Simulation summary

| crystal | space group | case | method | remark | formation enthalpy [eV] |
|---|---|---|---|---|---|
| RaCoO6At | P312, No. 149 | neutral v(O), supercell size: 27 atoms, reference: pure elements | r²SCAN | - | 1.43 |
| LaY4Al5 | P4/mmm, No. 123 | neutral v(Y) (site 2 of 2), supercell size: 40 atoms, reference: pure elements | HSE | doubtful: it includes the strain energy of another functional's geometry | 2.07 |
| ordered Sr0.5Ca0.5Te2 | P4/nbm, No. 125 | neutral Ca(Te), supercell size: 24 atoms, reference: pure elements | HSE | doubtful: it includes the strain energy of another functional's geometry | -0.61 |
| LaCuPdSb2 | P4/nmm, No. 129 | neutral v(Sb) (4-fold site), supercell size: 40 atoms, reference: pure elements | GGA-PBEsol | - | 0.84 |
| Hg6S2Se3Te | P-4m2 | neutral Hg vacancy (site 2 of 3), 24-atom cell, from the pure elements | HSE | doubtful: it includes the strain energy of another functional's geometry | 1.06 |
| marcasite iron disulphide | Pnnm, No. 58 | neutral v(Fe), 24-site supercell, μ_Fe at the Fe-rich limit | SCAN | doubtful: it includes the strain energy of another functional's geometry | 3.24 |
| ordered Mg0.25Cd0.75Te | I-42m, No. 121 | neutral O(i), supercell size: 40 atoms, reference: pure elements | r2SCAN+D4 | - | -0.86 |
| Nb2VPd9 | P4/mmm | neutral V-on-Nb antisite, 24-atom cell, from the pure elements | GGA-PBEsol | doubtful | 0.24 |
| PdAuAgIn | P4_2/mmc, No. 131 | neutral v(In), supercell size: 32 atoms, reference: pure elements | r²SCAN | - | 1.37 |
| V2FeNiSn2 | I-42d, No. 122 | neutral Sn(V), supercell size: 24 atoms, reference: pure elements | r²SCAN | doubtful: it includes the strain energy of another functional's geometry | 1.09 |
| Ga2S2Se | I4_1md, No. 109 | neutral v(Ga), supercell size: 40 atoms, reference: pure elements | GGA-PBEsol | - | 3.34 |
| Na3Sr2CaSb2Bi | Amm2, No. 38 | neutral v(Na) (site 2 of 2), supercell size: 36 atoms, reference: pure elements | r2SCAN+rVV10 | doubtful: it includes the strain energy of another functional's geometry | 1.61 |